Simulation summary

compound; system; theory; remark; result
Si(100)-(2×1):Cl with one Cl on each dimer atom; "etch step (*Si)GeCl3 + HCl(g) → *SiH + GeCl4(g) (HCl breaking the last Ge-Si back bond; once the site has reacted with 2 Cl2; Ge in place of the reacting Si atom), in-plane supercell area: 1.18 nm2"; transition-state theory on HSE06-D3(BJ)//r²SCAN+rVV10; "r2SCAN+rVV10 missed its lab check on barriers; includes the strain of a crowded layer"; "log10 of the rate of crossing the barrier in s⁻¹ (from the gas at 1 Torr, per free site, 25 °C) -0.4; log10 of the rate of crossing the barrier in s⁻¹ (from the gas at 1 Torr, per free site, 250 °C) 1.5; log10 of the rate of crossing the barrier in s⁻¹ (from the gas at 1 Torr, per free site, 600 °C) 2.7; log10 of the rate constant of crossing the barrier in s⁻¹ (from an intermediate, 25 °C) -0.4; log10 of the rate constant of crossing the barrier in s⁻¹ (from an intermediate, 250 °C) 4.4; log10 of the rate constant of crossing the barrier in s⁻¹ (from an intermediate, 600 °C) 6.9"
H-covered 4H-SiC(000-1) with bilayer steps; reaction CH3(g) + H* → CH4(g) (abstraction by a radical) at a surface Si atom at a step's edge, 2.62 nm² cell; transition-state theory on ωB97M-V//r²SCAN+rVV10 with a CCSD(T) cluster correction; r2SCAN+rVV10 missed its lab check on barriers; "log10 of the rate of crossing the barrier in s⁻¹ (from the gas at 1 Torr, per free site, 1100 °C) 3.3; log10 of the rate of crossing the barrier in s⁻¹ (from the gas at 1 Torr, per free site, 1350 °C) 3.6; log10 of the rate of crossing the barrier in s⁻¹ (from the gas at 1 Torr, per free site, 1600 °C) 3.8"